{"formula": "CaLaIrGe2", "sg": "C2/m, No. 12", "xc": "r²SCAN", "mean Ca Bader volume [Å3]": 13.9, "mean La Bader volume [Å3]": 23.7, "mean Ir Bader volume [Å3]": 26.9, "mean Ge Bader volume [Å3]": 24.7}
{"formula": "SrCrF4", "sg": "C2/c, No. 15", "xc": "r2SCAN+U", "mean Sr Bader volume [Å3]": 16.2, "mean Cr Bader volume [Å3]": 11.9, "mean F Bader volume [Å3]": 15.0}
{"formula": "zinc dicyanamide (ZnC4N6)", "sg": "Pnma, No. 62", "xc": "r2SCAN+rVV10", "mean Zn Bader volume [Å3]": 11.4, "mean C Bader volume [Å3]": 7.1, "mean N Bader volume [Å3]": 20.3}
{"formula": "C12H10N2O", "sg": "Pc, No. 7", "xc": "r2SCAN+rVV10", "mean C Bader volume [Å3]": 10.1, "mean H Bader volume [Å3]": 5.8, "mean O Bader volume [Å3]": 18.3, "mean N Bader volume [Å3]": 14.9}
{"formula": "yttrium oxytungstate (Y2WO6)", "sg": "P2_12_12_1, No. 19", "xc": "r²SCAN", "mean Y Bader volume [Å3]": 12.4, "mean W Bader volume [Å3]": 8.8, "mean O Bader volume [Å3]": 13.9}
{"formula": "SrAu2Sn", "sg": "Pnma, No. 62", "xc": "r²SCAN", "mean Sr Bader volume [Å3]": 19.4, "mean Au Bader volume [Å3]": 28.4, "mean Sn Bader volume [Å3]": 23.9}
{"formula": "Rh6B2P", "sg": "C2/m, No. 12", "xc": "r²SCAN", "mean Rh Bader volume [Å3]": 15.1, "mean B Bader volume [Å3]": 6.5, "mean P Bader volume [Å3]": 10.9}
{"formula": "WCo6Al5", "sg": "Cmmm", "xc": "r²SCAN", "mean W Bader volume [Å3]": 15.1, "mean Co Bader volume [Å3]": 16.8, "mean Al Bader volume [Å3]": 5.4}
{"formula": "Y3Sc2Zn3", "sg": "Immm, No. 71", "xc": "r²SCAN", "mean Y Bader volume [Å3]": 18.4, "mean Sc Bader volume [Å3]": 18.3, "mean Zn Bader volume [Å3]": 29.5}
{"formula": "SrPtAl", "sg": "P2_13, No. 198", "xc": "r²SCAN", "mean Sr Bader volume [Å3]": 20.7, "mean Pt Bader volume [Å3]": 42.5, "mean Al Bader volume [Å3]": 12.6}
{"formula": "La3IrSn", "sg": "Pnma, No. 62", "xc": "r²SCAN", "mean La Bader volume [Å3]": 25.7, "mean Ir Bader volume [Å3]": 33.9, "mean Sn Bader volume [Å3]": 44.0}
{"formula": "V2Cr4C3P3", "sg": "C2/c", "xc": "r²SCAN", "mean V Bader volume [Å3]": 8.3, "mean Cr Bader volume [Å3]": 8.4, "mean C Bader volume [Å3]": 10.5, "mean P Bader volume [Å3]": 16.4}
{"formula": "Y5Cu2Te2", "sg": "Cmce, No. 64", "xc": "r2SCAN+rVV10", "mean Y Bader volume [Å3]": 17.9, "mean Cu Bader volume [Å3]": 29.9, "mean Te Bader volume [Å3]": 41.2}
{"formula": "YCuW2O8", "sg": "P-1, No. 2", "xc": "r²SCAN", "mean Y Bader volume [Å3]": 12.8, "mean Cu Bader volume [Å3]": 13.8, "mean W Bader volume [Å3]": 9.2, "mean O Bader volume [Å3]": 13.7}
{"formula": "Ca2I3Cl", "sg": "C2/m, No. 12", "xc": "r2SCAN+rVV10", "mean Ca Bader volume [Å3]": 14.2, "mean I Bader volume [Å3]": 52.1, "mean Cl Bader volume [Å3]": 37.1}
{"formula": "ZrMoGa", "sg": "Imma, No. 74", "xc": "r²SCAN", "mean Zr Bader volume [Å3]": 15.8, "mean Mo Bader volume [Å3]": 19.6, "mean Ga Bader volume [Å3]": 17.3}
{"formula": "CaInSn", "sg": "P2_1/c, No. 14", "xc": "r²SCAN", "mean Ca Bader volume [Å3]": 16.2, "mean In Bader volume [Å3]": 31.1, "mean Sn Bader volume [Å3]": 40.1}
{"formula": "BaNiScS3", "sg": "P-1, No. 2", "xc": "r²SCAN", "mean Ba Bader volume [Å3]": 26.0, "mean Ni Bader volume [Å3]": 12.2, "mean Sc Bader volume [Å3]": 10.2, "mean S Bader volume [Å3]": 28.0}
{"formula": "CsNa3Tl2I6", "sg": "C2/m", "xc": "r2SCAN+rVV10", "mean Cs Bader volume [Å3]": 38.7, "mean Na Bader volume [Å3]": 10.6, "mean Tl Bader volume [Å3]": 34.8, "mean I Bader volume [Å3]": 55.0}
{"formula": "TiFeGe", "sg": "P-62m, No. 189", "xc": "r²SCAN", "mean Ti Bader volume [Å3]": 10.3, "mean Fe Bader volume [Å3]": 13.6, "mean Ge Bader volume [Å3]": 18.3}
{"formula": "C16H28MnN10O10", "sg": "P-1, No. 2", "xc": "r2SCAN+rVV10", "mean Mn Bader volume [Å3]": 10.2, "mean C Bader volume [Å3]": 9.0, "mean O Bader volume [Å3]": 18.1, "mean N Bader volume [Å3]": 12.5, "mean H Bader volume [Å3]": 4.2}
{"formula": "CaNi2Al4", "sg": "Pnma", "xc": "r²SCAN", "mean Ca Bader volume [Å3]": 12.4, "mean Ni Bader volume [Å3]": 26.1, "mean Al Bader volume [Å3]": 11.5}
{"formula": "MgZnGa3", "sg": "P2_1/m, No. 11", "xc": "r²SCAN", "mean Mg Bader volume [Å3]": 7.4, "mean Zn Bader volume [Å3]": 20.3, "mean Ga Bader volume [Å3]": 20.5}
{"formula": "YMn5Al7", "sg": "Cm, No. 8", "xc": "r²SCAN", "mean Y Bader volume [Å3]": 15.6, "mean Mn Bader volume [Å3]": 17.1, "mean Al Bader volume [Å3]": 14.6}